Simulation summary

| formula | system | functional | remark | shortest I(adsorbate)–Ru(surface) bond length [angstrom] | length of the longest bond from iodine to surface ruthenium [angstrom] | height relative to the topmost heavy atom of the surface before adsorption [angstrom] |
|---|---|---|---|---|---|---|
| Ru(0001) slab with H adatoms in threefold fcc sites at full monolayer coverage | I atom (bonded to 3 Ru of the surface) of reacted SiI4 (split into I3Si (on Ru) and I (on Ru)), 0.99 nm⁻² coverage | r²SCAN+rVV10 | other products may be lower | 2.73 | 2.76 | 2.3 |